First-principles data

Compound	Space group	System	Theory	Result
BaAgAl2Si	Imm2	constrained to the BaMgAl2Si lattice	SCAN+rVV10	density of states within about 0.2 eV of the Fermi energy 0.297 states/eV per atom
La4NiGa3	Pmm2	-	WC	density of states within about 0.2 eV of the Fermi energy 1.013 states/eV per atom
In4BiSb3	I4mm	-	HSE06+D3(BJ)	density of states within about 0.2 eV of the Fermi energy 0.186 states/eV per atom
CaNiGeH	P4/nmm	-	r2SCAN	density of states within about 0.2 eV of the Fermi energy 0.328 states/eV per atom
Ti2RuSi2	Immm	+1.6% biaxial strain in the (001) plane, other dimensions held	PBEsol	density of states within about 0.2 eV of the Fermi energy 0.708 states/eV per atom; strain energy 11.36 meV atom⁻¹; mean in-plane stress σ∥ (positive = tensile) 7.490 GPa
V2Se	P4/nmm	constrained to the Ta2Se lattice	r²SCAN+D3(BJ)	density of states within about 0.2 eV of the Fermi energy 0.866 states/eV per atom
A15 Ta3Au	-	under uniaxial strain of -0.5% in the [001] direction	LAK	density of states within about 0.2 eV of the Fermi energy 1.237 states/eV per atom
Ni5GeAl	P4/mmm	-	r²SCAN+rVV10	density of states within about 0.2 eV of the Fermi energy 0.925 states/eV per atom
BaAu2As2	P21/m	-	HSE03+SOC	density of states within about 0.2 eV of the Fermi energy 0.358 states/eV per atom
Ir3Ga2Al	P4/mmm	-	r²SCAN-L	density of states within about 0.2 eV of the Fermi energy 0.392 states/eV per atom
half-Heusler MgCuSb	F-43m	-	r2SCAN	density of states within about 0.2 eV of the Fermi energy 0.099 states/eV per atom
Y2Pt3NiAl2	P3m1	-	r²SCAN+rVV10	density of states within about 0.2 eV of the Fermi energy 0.538 states/eV per atom
Ni2PdZn3	P4/mmm	-	rVV10	density of states within about 0.2 eV of the Fermi energy 0.448 states/eV per atom
Pt2CoAl	P4/mmm	-	PBEsol	density of states within about 0.2 eV of the Fermi energy 1.069 states/eV per atom; ⟨vF⟩ 2.288 10⁵ m/s; degree of spin polarisation around EF -63.40 %; Voigt–Reuss–Hill shear modulus 100.6 GPa; modulus of elasticity (Hill average) 262.6 GPa; second-order elastic constant C11 313.6 GPa
PtAgCu2	Fm-3m	-	r2SCAN	density of states within about 0.2 eV of the Fermi energy 0.278 states/eV per atom; ⟨vF⟩ 8.563 10⁵ m/s
BaCuGe	P-6m2	-	mBEEF	density of states within about 0.2 eV of the Fermi energy 0.656 states/eV per atom; ⟨vF⟩ 4.187 10⁵ m/s
W2Cr3Si	Amm2	-	optB88-vdW	density of states within about 0.2 eV of the Fermi energy 0.701 states/eV per atom
LaAu2Zn2B	P4/mmm	constrained to the LaRh2Zn2B lattice	HSE06	density of states within about 0.2 eV of the Fermi energy 0.437 states/eV per atom
Ti4SiCN2	Pmm2	on the lattice of Mo4SiCN2	HISS	density of states within about 0.2 eV of the Fermi energy 0.344 states/eV per atom
NbAu3	P4/nmm	-	r²SCAN+SOC	density of states within about 0.2 eV of the Fermi energy 0.721 states/eV per atom
MgLaYAl	F-43m	-	r2SCAN	density of states within about 0.2 eV of the Fermi energy 0.582 states/eV per atom; ⟨vF⟩ 3.311 10⁵ m/s; Voigt–Reuss–Hill shear modulus 33.46 GPa; modulus of elasticity (Hill average) 81.86 GPa; second-order elastic constant C11 71.19 GPa; second-order elastic constant C12 38.31 GPa
Sc3MgO	Pm-3m	-	r²SCAN+rVV10	density of states within about 0.2 eV of the Fermi energy 0.514 states/eV per atom; direction-averaged Drude plasma frequency 2.862 eV; ⟨ρλ⟩ (orientational average) 20.19 10⁻¹⁶ Ω m²
Sc3CuAl2	P4/mmm	-	r²SCAN+rVV10	density of states within about 0.2 eV of the Fermi energy 0.570 states/eV per atom
In4BSb5	R3m	-	LDA	density of states within about 0.2 eV of the Fermi energy 0.088 states/eV per atom